Calculations on monoclinic Co2SnSe3S in Cm, monoclinic (transition: Néel) with r2SCAN linear response, mean field yield a T_N^MFA (linear response) of 470 K.